wurtzite-derived Zn3MoN4 / r²SCANh / net spin moment 0.00 μB/atom
Mn3Ni5 in Cmmm / DFT (r2SCAN) / net spin moment 0.74 μB/atom